RuTlOCl₄, Cl-site S in a sheet, substituted fraction x = 1/16 by PBEsol → energy of substitution 1.30 eV
magnesium thallium tin telluride MgTl₂SnTe₄ in I4̄2m, No. 121, Sn-site Al, substituted fraction x = 1/4 by r2SCAN → energy of substitution -0.17 eV
PdTl2Br2Cl4 in I4/mmm, Zn substituting for Tl, 1 in 8 by PET-OMAD-S (machine-learned potential) → energy of substitution 0.81 eV
Ba-Sr-Al compound BaSrAl₄ in F4̄3m, No. 216, Sr-site La, substituted fraction x = 1/4 by r2SCAN → energy of substitution -0.79 eV
Ba8AuN2 in P-1, P substituting for N, 1 in 6 by r2SCAN (remark: doubtful: the cells may differ in a second way, such as a distortion that only some of them made, so their differences needn't come from the stated change) → energy of substitution -0.69 eV
Zr4Co7Ge6 in Im-3m, Sn substituting for Ge, 1 in 12 by r2SCAN → energy of substitution 1.11 eV
K₂MgC₂O₆ in R3̄m, No. 166, Mg-site Ag, substituted fraction x = 1/4 by PBEsol → energy of substitution 6.77 eV
α-cristobalite GeO2 in P41212, Pd substituting for Ge, 1 in 8 by N12 (remark: doubtful: it includes the strain energy of another functional's geometry) → energy of substitution 7.08 eV
Ta-Cr-Ru compound Ta₂CrRu in Fm3̄m, No. 225, Ru-site Au, substituted fraction x = 1/8 by r2SCAN → energy of substitution 2.32 eV
Cr3Si-type Mo₃Si, Si-site Re, substituted fraction x = 1/8 by rev-vdW-DF2 (remark: doubtful: it includes the strain energy of another functional's geometry) → energy of substitution 1.87 eV
C15 NbCo₂ in Fd3̄m, No. 227, Co-site As, substituted fraction x = 1/16 by LDA (remark: doubtful: it includes the strain energy of another functional's geometry) → energy of substitution -1.07 eV
Zr-Cu compound ZrCu₅ in P6/mmm, No. 191, Zr-site Ta, substituted fraction x = 1/6 by PET-MAD-S 1.6 (machine-learned potential) → energy of substitution 1.68 eV
iron vanadium oxide FeVO₄ in I4̄m2, No. 119, vanadium-site Zr, substituted fraction x = 1/4 by PBEsol → energy of substitution -0.13 eV
Ca-Cu-Al compound CaCu₂Al₂ in I4/mmm, No. 139, Al-site Ga, substituted fraction x = 1/10 by HSE06 → energy of substitution -0.05 eV
nickel antimonide Ni₅Sb₂ in P1̄, No. 2, Sb-site Sn (10-fold site), substituted fraction x = 1/8 by r2SCAN+rVV10+SOC (remark: doubtful: it includes the strain energy of another functional's geometry) → energy of substitution -0.04 eV
barium scandium copper telluride BaScCuTe₃ in Cmcm, No. 63, Ba-site La, substituted fraction x = 1/6 by WC (remark: doubtful: it includes the strain energy of another functional's geometry) → energy of substitution 0.77 eV
strontium calcium iodide SrCaI₄ in P2/m, No. 10, I-site Te (next to 1 Ca and 2 Sr), substituted fraction x = 1/16 by r2SCAN+D3(BJ)-ATM → energy of substitution 2.60 eV
tantalum selenide TaSe₂ in P6̄m2, No. 187, Ta-site Re (site 3 of 3), substituted fraction x = 1/12 by optB88-vdW (remark: doubtful: it includes the strain energy of another functional's geometry) → energy of substitution 1.23 eV
nickel silicide Ni₅Si₂ in P2/m, No. 10, Ni-site Ag (11-fold site), substituted fraction x = 1/20 by HSE06 → energy of substitution 1.41 eV
scandium zirconium sulfide ScZrS in P4/nmm, No. 129, Sc-site Sb, substituted fraction x = 1/8 by mBEEF (remark: doubtful: it includes the strain energy of another functional's geometry) → energy of substitution 1.40 eV
yttrium zirconium germanide YZrGe in I4/mmm, No. 139, Ge-site Al, substituted fraction x = 1/10 by MACE-MPA-0 (machine-learned potential) → energy of substitution 1.37 eV
magnesium lutetium titanium oxide MgLu₂TiO₆ in P2₁/c, No. 14, Ti-site Fe, substituted fraction x = 1/4 by r2SCAN (remark: doubtful) → energy of substitution 6.07 eV
tetragonal zircon BiVO₄, Bi-site Cd, substituted fraction x = 1/6 by WC (remark: doubtful: it includes the strain energy of another functional's geometry) → energy of substitution 2.61 eV
L12 VCo₃, Co-site W, substituted fraction x = 1/24 by HSE06 → energy of substitution 0.83 eV